Simulation summary

With rev-vdW-DF2//r²SCAN+rVV10, we obtain for the reaction O-H* + O-AlMe2* → (O)2AlMe* + CH4 (later ligand exchange; following O-H* + AlMe3 → O-AlMe2* + CH4; the grafted Al is bonded to one O and one OH of the surface) on α-cristobalite SiO₂(101) surface with 4.9 single silanol groups/nm² (lateral cell size 1.63 nm²) (remark: r2SCAN+rVV10 missed its lab check on barriers) an Ea of 0.56 eV and a reverse barrier from the adsorbed products of 1.44 eV.
Calculations on a surface N atom (bonded to 4 Ta, and to B of the adsorbate; 0.3 Å above the adsorbate-free surface's top heavy atom) beside intact adsorbed BF3 on bare cubic TaN(100), distorted (coverage 0.65 per nm²) with r²SCAN+rVV10 (remark: the thin slab distorts; the surface is metastable, as it has a lower form) yield a min. N-Ta bond distance of 2.20 Å, a largest bond length d(N–Ta) of 2.34 Å and a N–B bond length to the adsorbate of 1.50 Å.
With ωB97M-V/SMD//B3LYP-D4, we obtain for Si-Si bond cleavage in SiF₃-SiH(SiH₃)₂ (a cluster model of silicon) by OH⁻ in aqueous solution (3 additional explicit H₂O, etchant at 1 mol L⁻¹, alternative pathway (associative) rather than the lowest found) (remark: this method missed its lab check; rough, as a constrained structure stands in for a saddle) an activation free energy at 25 °C (largest rise from the reactants or any earlier minimum) of 53.2 kJ/mol.
With r²SCAN+rVV10//rev-vdW-DF2, we obtain for MoO2Br2 adsorbed on Si-terminated tetragonal MoSi2(112) precovered with 6.5 CH3 per nm² (1.24 nm² cell) (remark: the layer has a lower arrangement that the search missed; may include a further rebuilding of the surface; a rough estimate, and no saddle; the path's top lies elsewhere) a penetration barrier through the adlayer, relative to the gas-phase molecule of -0.08 eV.
With r²SCAN ΔSCF on HSE06+D3(BJ) geometries, we obtain for an O atom (bonded to 3 Hf at 2.07 to 2.24 Å; 0.0 Å from the defect's centre; 1.5 Å into the amorphous HfO2 from the interface) at an O dangling bond (backed by three Hf) (charge -1; 1.5 Å into the amorphous HfO2 from the interface) in a stack of a-HfO₂/ML-MoS₂ (remark: atoms' shifts narrowly missed their lab check; one small model of the interface) a ΔEB(O 1s) relative to the same atom in the defect-free system of -2.44 eV.
With LDA on r²SCAN+rVV10 geometries, we obtain for a free-standing (001) slab of monoclinic (P21/c) ZrO₂ with 6 cation layers (2×1 cell with bare faces: 1 Al substituted for Zr, 1 H_i, 54 Å² cell, dopants in the central layers) (remark: not checked against measurements) an energy to incorporate Al from α-Al₂O₃ and H₂O while expelling monoclinic ZrO₂ of 0.705 eV per Al and a magnitude of the dopant-induced change in the vacuum potential step across the slab of 0.06 eV.
Calculations on the reaction Al(CH3)3* → Al(CH3)2* + CH3* on Al/Co-terminated CoAl(110) precovered with 6.6 CH3 per nm² (0.91 nm² cell) with RPBE//rev-vdW-DF2 (remark: this method puts whole depositions too far uphill; the layer rearranges into a higher form than its reference, and a lower one may exist; an adsorbed state may be short-lived) yield a surface reaction energy ΔE, each adsorbate in its own cell of 1.16 eV.
With HISS, we obtain for Ga vacancy point defect near the junction of GaN(0001) and Al₀.₂₅Ga₀.₇₅N lattice-coherent with it in the plane (d = 1.6 Å from interface 2 into GaN, (000-1) N-face of GaN abutting Al₀.₂₅Ga₀.₇₅N, NN: 4 N) (remark: one site in one model; the same calculation in HSE06 missed its lab check) a trap energy ET − EV for the 0/-1 transition, with respect to the GaN valence band of 1.56 eV, a trap energy ET − EV for the -1/-2 transition, with respect to the GaN valence band of 2.26 eV and a trap energy ET − EV for the -2/-3 transition, with respect to the GaN valence band of 2.69 eV.
With r²SCAN+rVV10//rev-vdW-DF2, we obtain for HF/HfSi(210) (Si termination, lattice parameters b < c < a) (remark: the same calculation in rev-vdW-DF2 missed its lab check) a binding energy to the surface (negative if bound) of -0.75 eV.
With TASK, we obtain for Au on Si's site near the interface of pseudomorphic Si0.75Ge0.25 on Si(001) (2.1 Å into the Si₀.₇₅Ge₀.₂₅ from interface 1, site bonded to 4 Si) (remark: one site in one model; shallow levels aren't counted) a stable charge state at the VBM of Si₀.₇₅Ge₀.₂₅ of 0.00 e and a stable charge state at the CBM of Si₀.₇₅Ge₀.₂₅ of -1 e.
Calculations on adsorbed HCOOH splitting into adsorbed HCO and OH on Rh(211) predosed with 1.7 (EtCp) per nm² (lateral cell area: 1.78 nm²) with RPBE//rev-vdW-DF2 yield an activation energy from the adsorbed reactant of 0.76 eV and an ETS − E(separately adsorbed products) of 1.30 eV.
With LAK on r²SCAN geometries, we obtain for an In atom (bonded to 6 O; 3.67 Å from the defect) at interstitial H (charge +1; as a hydroxyl; nearest metals In at 2.6 Å, In at 2.7 Å, In at 2.8 Å, In at 2.9 Å and In at 3.0 Å) in In-Zn-O in the amorphous phase (In:Zn at. ratio 2:1) (remark: such values missed their lab check, which had only other elements; a learned potential made the glass) a C_Q (e²qQ/h) of ¹¹⁵In of 276 MHz.
With r²SCAN+rVV10, we obtain for the reaction Si-O + NH3 → Si-NH2 + H-O of one molecule with one Si-O bond in La₂Si₂O₇ in the amorphous state (for one 1.63 Å Si–O bond chosen for a low-energy transition state, attacked Si bonded to 4 O, leaving O bonded to 1 Si and 2 La at 100° and 130° to that bond) (remark: this method missed its lab check on reaction energies; a learned potential made the glass; other bonds change too; the search is unsure in glasses with a metal; includes a lasting rearrangement of the glass) a ΔG of reaction at 25 °C, 1 bar per gas of 0.27 eV, a ΔG of reaction at 400 °C, 1 bar per gas of 0.90 eV and a ΔG of reaction at 900 °C, 1 bar per gas of 1.69 eV.
With r²SCAN + T-matrix, we obtain for a boron atom occupying an arsenic lattice site (BAs) in AlAs (charge q = 0, 2S = 2) (remark: not checked against measurements; leaves out scattering by the defect's spin or reorientation; rough, as its electronic state depends on the k-points; sensitive to a small gap between the defect's levels) a minimum resonant phonon-scattering frequency, sharp or broad, from the phase shifts δ(ω) of 1.0 THz.
Calculations on the aqueous SiF₃-OSiH₃ + H₃PO₄ reaction (Si–O cleavage, SiO₂ cluster model) (etchant 1 mol dm⁻³, 1 additional explicit solvent water, associative mechanism) with PBE0-D3(BJ)/SMD//B3LYP-D4 (remark: this method missed its lab check; in ωB97M-V/SMD it lies below a neighboring minimum, so is no barrier from that side) yield a relative Gibbs energy of TS1 (Si-O formation, 25 °C, separated reactants taken as zero) of 25.8 kJ/mol and a ΔG(TS3, H transfer) vs. separated reactants at 25 °C of 35.0 kJ/mol.
With HSE, we obtain for a defect pair of a vacancy on the nitrogen sublattice and a carbon atom occupying a silicon lattice site (VN–CSi) in β-Si₃N₄ (N sublattice position coordinated by 3 Si atoms, mean separation 1.73 Å, total spin magnetization 1 μB (charge state +2), 0 μB (charge state +1)) (remark: one charge is never the lowest (negative U); such barriers missed their lab check, and real ones can be far lower) a classical barrier to hole trapping by the defect in charge state +1, from configuration-coordinate curves of 0.23 eV.